Computed values

DFT-r2SCAN run on amorphous mixed oxide of indium, gallium and zinc in the atomic proportions 5:1:3, O atom (bonded to 1 In and 3 Zn; 3.05 Å from the defect) at an O vacancy holding one H (charge -1; as H on metal; the missing O was bonded to 2 In, 1 Ga and 1 Zn; nearest metals Ga at 2.0 Å, In at 2.2 Å, In at 2.2 Å, Zn at 2.3 Å and In at 3.4 Å) (remark: such values missed their lab check; a learned potential made the glass; it may ionize in a larger cell; metals trap two of the electrons, and in HSE06 such forms are almost never as stable as charge +1) finished: ¹⁷O QCC (C_Q) = 5.51 MHz, asymmetry parameter η of the electric field gradient tensor = 0.60
DFT-r2SCAN run on low-density amorphous structure of InGaZnO4 at 5.53 grams per cubic centimetre, O atom (bonded to 1 Ga and 2 Zn; to 1 In, 1 Ga and 2 Zn without the defect; 3.33 Å from the defect) at interstitial H (charge -1; as H on metal; nearest metals In at 1.7 Å, Zn at 2.7 Å, In at 2.7 Å, Zn at 3.9 Å and Ga at 3.9 Å) (remark: such values missed their lab check; a learned potential made the glass; usually not the lowest form at this charge; includes a lasting rearrangement of the glass) finished: ¹⁷O QCC (C_Q) = 2.91 MHz, asymmetry parameter η of the electric field gradient tensor = 0.87
HSE06 on r²SCAN geometries run on amorphous InZnO_x (In/Zn = 1/1), O atom (bonded to 4 Zn at 1.92 to 1.99 Å), quenched sample no. 4, free of defects (remark: such values missed their lab check; a learned potential made the glass) finished: ¹⁷O QCC (C_Q) = -1.16 MHz
r²SCAN with semicore states run on amorphous mixed oxide of indium, gallium and zinc in the atomic proportions 2:1:2, O atom (bonded to 1 In, 1 Ga and 2 Zn at 1.85 to 2.15 Å), quenched sample no. 4, free of defects (remark: such values missed their lab check; a learned potential made the glass) finished: ¹⁷O QCC (C_Q) = -2.95 MHz
LAK on r²SCAN geometries run on amorphous In-Ga-Zn oxide (In:Ga:Zn = 2:1:1), O atom (bonded to 1 In, 1 Ga and 1 Zn; to 2 Ga and 1 Zn without the defect; 1.77 Å from the defect) at an O vacancy (charge +2; the missing O was bonded to 2 In and 2 Ga; nearest metals In at 2.2 Å, In at 2.5 Å, Ga at 2.5 Å, Ga at 2.6 Å and In at 3.0 Å) (remark: such values missed their lab check; a learned potential made the glass; includes a lasting rearrangement of the glass) finished: ¹⁷O QCC (C_Q) = -4.39 MHz
DFT-r2SCAN run on amorphous mixed oxide of indium, gallium and zinc in the atomic proportions 3:1:1, O atom (bonded to 3 In and 1 Zn; 3.03 Å from the defect) at an O vacancy holding one H (charge +1; as H on metal; the missing O was bonded to 2 In and 2 Zn; nearest metals Zn at 2.0 Å, In at 2.1 Å, In at 2.4 Å, Zn at 2.6 Å and Zn at 3.1 Å) (remark: such values missed their lab check; a learned potential made the glass) finished: ¹⁷O QCC (C_Q) = 3.19 MHz, asymmetry parameter η of the electric field gradient tensor = 0.58
HSE06 on r²SCAN geometries run on amorphous In-Ga-Zn oxide (In:Ga:Zn = 3:1:2), O atom (bonded to 2 Ga and 1 Zn; 3.09 Å from the defect) at interstitial H (charge -1; as a hydroxyl; nearest metals In at 2.7 Å, In at 2.8 Å, In at 2.8 Å, Ga at 2.9 Å and Zn at 3.3 Å) (remark: such values missed their lab check; a learned potential made the glass; it may ionize in a larger cell; metals trap two of the electrons, and in HSE06 such forms are almost never as stable as charge +1) finished: ¹⁷O QCC (C_Q) = 4.98 MHz
DFT-r2SCAN run on amorphous mixed oxide of indium, gallium and zinc in the atomic proportions 1:3:2, O atom (bonded to 1 In, 1 Ga and 2 Zn; 2.59 Å from the defect) at an O vacancy holding one H (charge +1; as H on metal; the missing O was bonded to 1 Ga and 3 Zn; nearest metals Ga at 1.7 Å, Zn at 2.1 Å, Zn at 2.1 Å, Zn at 2.3 Å and Ga at 3.0 Å) (remark: such values missed their lab check; a learned potential made the glass) finished: ¹⁷O QCC (C_Q) = -3.47 MHz, asymmetry parameter η of the electric field gradient tensor = 0.85
DFT-r2SCAN run on amorphous InGaO_x (In/Ga = 1/1), O atom (bonded to 3 In; 3.26 Å from the defect) at interstitial H (charge -1; as a hydroxyl; nearest metals In at 2.7 Å, In at 2.7 Å, Ga at 2.9 Å, In at 3.0 Å and In at 3.0 Å) (remark: such values missed their lab check; a learned potential made the glass; metals trap two of the electrons, and in HSE06 such forms are almost never as stable as charge +1) finished: ¹⁷O QCC (C_Q) = 4.72 MHz, asymmetry parameter η of the electric field gradient tensor = 0.53
DFT-r2SCAN run on amorphous InGaO_x (In/Ga = 1/2), O atom (bonded to 3 In and 1 Ga; 3.49 Å from the defect) at interstitial H (charge -1; as a hydroxyl; nearest metals Ga at 2.3 Å, Ga at 2.6 Å, Ga at 2.7 Å, In at 2.8 Å and Ga at 3.1 Å) (remark: such values missed their lab check; a learned potential made the glass; metals trap two of the electrons, and in HSE06 such forms are almost never as stable as charge +1; includes a lasting rearrangement of the glass) finished: ¹⁷O QCC (C_Q) = 2.65 MHz, asymmetry parameter η of the electric field gradient tensor = 0.51
HSE06 on r²SCAN geometries run on amorphous mixed oxide of indium, gallium and zinc in the atomic proportions 2:2:1, O atom (bonded to 1 In, 2 Ga and 1 Zn at 1.85 to 2.33 Å), quenched sample no. 1, free of defects (remark: such values missed their lab check; a learned potential made the glass) finished: ¹⁷O QCC (C_Q) = 3.92 MHz
LAK on r²SCAN geometries run on amorphous mixed oxide of indium, gallium and zinc in the atomic proportions 4:1:1, O atom (bonded to 2 In and 1 Ga; 2.47 Å from the defect) at an O vacancy holding one H (charge +1; as H on metal; the missing O was bonded to 3 In and 1 Ga; nearest metals In at 2.2 Å, In at 2.2 Å, In at 2.3 Å, Ga at 2.4 Å and In at 3.1 Å) (remark: such values missed their lab check; a learned potential made the glass) finished: ¹⁷O QCC (C_Q) = 5.25 MHz